| formula | space group | method | result |
|---|---|---|---|
| rock-salt hafnium(III) nitride | Fm-3m | DFT (LDA) | N(E) within ~0.2 eV of E_F 0.291 states/eV per atom; average v_F 11.28 10⁵ m/s |
| Al2InZn2 | I4/mmm | DFT-r2SCAN | N(E) within ~0.2 eV of E_F 0.240 states/eV per atom; polarization-averaged intraband plasma energy 8.180 eV; intraband plasma frequency ω_p (E ∥ ab) 9.195 eV; bare c-axis plasma frequency ω_p,c 5.624 eV; ρ_0λ averaged over transport directions 10.60 10⁻¹⁶ Ω m²; basal-plane ρλ 8.489 10⁻¹⁶ Ω m² |